First-principles data

At the r²SCAN-D4//ωB97X-D3(BJ) level, dissociative electron attachment to gas-phase IrO₂I₂ yielding O⁻ and IrOI₂ (remark: not checked against measurements) shows a thermochemical onset at 0 K of 2.38 eV.
At the ωB97M-V//ωB97X-D3(BJ) level, the gas-phase dissociative electron attachment e⁻ + AlCl2(hfac) → AlCl(hfac) + Cl⁻ (hfac: hexafluoroacetylacetonato) (remark: not checked against measurements) shows a thermochemical onset at 0 K of 0.92 eV.
At the B2GP-PLYP-D3(BJ)//ωB97X-D3(BJ) level, the gas-phase ion-pair process e⁻ + SnCl₃(OH) → SnCl₃⁺ + OH⁻ + e⁻ (remark: not checked against measurements) shows a thermochemical onset at 0 K of 10.51 eV.
At the CCSD(T)//ωB97X-D3(BJ) level, the gas-phase dissociative electron attachment e⁻ + PMe2(NCO) → PMe(NCO) + CH3⁻ (remark: not checked against measurements) shows a thermochemical onset at 0 K of 2.99 eV.
According to r²SCAN-D4//ωB97X-D3(BJ), the reaction ReO₂Br(g) + e⁻ → ReO₂⁺(g) + Br(g) + 2e⁻ (remark: not checked against measurements; a ground state's spin is unsure) has a thermochemical onset at 0 K of 13.39 eV.
According to ωB97M-V//ωB97X-D3(BJ), the gas-phase dissociative ionization e⁻ + SbMe2(NCO) → SbMe2 + NCO⁺ + 2 e⁻ (remark: not checked against measurements) has a thermochemical onset at 0 K of 15.16 eV.
At the ωB97M-V//ωB97X-D3(BJ) level, the gas-phase dissociative ionization e⁻ + GaMe2(OH2) → GaMe(OH2)⁺ + CH3 + 2 e⁻ (remark: not checked against measurements) shows a thermochemical onset at 0 K of 8.44 eV.
According to r²SCAN-D4//ωB97X-D3(BJ), dissociative electron ionisation of isolated AlH(OH₂) (products: AlH, H₂O⁺, 2 e⁻) (remark: not checked against measurements; a structure keeps a stray imaginary mode) has a thermochemical onset at 0 K of 12.79 eV.
At the r²SCAN-D4//ωB97X-D3(BJ) level, dissociative electron attachment to gas-phase GaH₂(OH) yielding H⁻ and GaH(OH) (remark: not checked against measurements) shows a thermochemical onset at 0 K of 2.54 eV.
At the r²SCAN-D4//ωB97X-D3(BJ) level, dissociative electron attachment to gas-phase C(OH)₂ forming OH⁻ and C(OH) (remark: not checked against measurements) shows a thermochemical onset at 0 K of 2.90 eV.
At the B2GP-PLYP-D3(BJ)//ωB97X-D3(BJ) level, the gas-phase dissociative ionization e⁻ + AsH(iPr) → AsH + iPr⁺ + 2 e⁻ (remark: not checked against measurements) shows a thermochemical onset at 0 K of 9.60 eV.
According to ωB97M-V//ωB97X-D3(BJ), the gas-phase dissociative electron attachment e⁻ + Mo(allyl)3 → Mo(allyl)2 + allyl⁻ (remark: not checked against measurements; a ground state's spin is unsure) has a thermochemical onset at 0 K of 2.21 eV.
At the ωB97M-V//ωB97X-D3(BJ) level, dissociative electron attachment to gas-phase GeH₂(SiH₃) yielding H⁻ and GeH(SiH₃) (remark: not checked against measurements) shows a thermochemical onset at 0 K of 1.73 eV.
At the PBE0-D3(BJ)//ωB97X-D3(BJ) level, the InBr₃⁺ + C₂H₄ + 2e⁻ channel in electron ionization of gas-phase InBr₃(C₂H₄) (remark: not checked against measurements) shows a thermochemical onset at 0 K of 10.54 eV.
At the ωB97M-V//ωB97X-D3(BJ) level, the gas-phase dissociative ionization e⁻ + PtOBr → PtBr⁺ + O + 2 e⁻ (remark: not checked against measurements; unsure, as CCSD(T) disagrees; a ground state's spin is unsure; spin-contaminated) shows a thermochemical onset at 0 K of 12.86 eV.
At the r²SCAN-D4//ωB97X-D3(BJ) level, dissociative electron attachment to gas-phase GaFCl₂ yielding F⁻ and GaCl₂ (remark: not checked against measurements) shows a thermochemical onset at 0 K of 1.81 eV.